DFT results

| Formula | Space group | System | Theory | Remark | Result |
|---|---|---|---|---|---|
| La10Sb3Te3 | P-62m | - | r²SCAN+rVV10 | - | D_calc 6.87 g/cc; E_hull (compound itself excluded from the hull) 31 meV/atom; cohesive energy (E_coh) 4.91 eV atom⁻¹; electronic density of states at the Fermi level N(EF) 0.70 per eV per atom |
| Hf4N3(10-11) | R3m | - | DFT (r2SCAN) | - | Ead (intact N2, r2SCAN) -4.03 eV |
| AgZn2GaS4 | I-42m | - | DFT (r2SCAN) | - | D_calc 4.42 g/cc; E_hull (compound itself excluded from the hull) 10 meV/atom; cohesive energy (E_coh) 3.34 eV atom⁻¹ |
| potassium tetrafluorobromate (KBrF4) | I4/mcm | - | r²SCAN+U | - | incompressibility 24 GPa |
| anti-CdI2-type tantalum hemicarbide(01-11) | - | - | r²SCAN+rVV10 | - | work function 4.5 eV |
| scandium trialuminide (ScAl3) | P63/mmc | - | r²SCAN, from the Fermi surface | - | ⟨ωp⟩ 5.04 eV |
| Sr3Zr2O7(001) | I4/mmm | - | DFT (r2SCAN) | - | valence band maximum below the vacuum level 4.5 eV |
| Y2CdIn | Fm-3m | (100) surface | DFT (r2SCAN) | - | γ_surf 1.3 J/m2 |
| Ag2CdGeTe2S2(100) | C2 | - | r²SCAN+rVV10 | - | γ_surf 0.3 J/m2 |
| SrAu4Cd2 | I4/mmm | (111) surface | DFT (r2SCAN) | - | work function 3.7 eV |
| ScTi3N | Pm-3m | - | DFT (r2SCAN) | - | D_calc 4.38 g/cc; E_hull (compound itself excluded from the hull) 167 meV/atom; cohesive energy (E_coh) 5.29 eV atom⁻¹; electronic density of states at the Fermi level N(EF) 0.63 per eV per atom |
| La5Ni2Cu5 | Cmcm | - | DFT (r2SCAN) | the magnetic order is undecided | largest local moment 0.12 μB; saturation magnetisation μ_0M_s 0.02 T; abs((N_↑ − N_↓)/(N_↑ + N_↓)) at EF 4 % |
| KC3O4N3 | P21/m | - | hybrid DFT (HSE06) | - | computed min. direct gap 4.38 eV |
| Hf3P | I-4 | - | DFT (r2SCAN) | - | magnetization M 0.0 μB/atom |
| perovskite gadolinium scandate | - | - | r²SCAN+rVV10 | - | magnetization M 0.0 μB/atom |
| Ba3AgN(21-30) | P63/mmc | - | DFT (r2SCAN) | perhaps lowered by a distortion | γ_surf 0.3 J/m2 |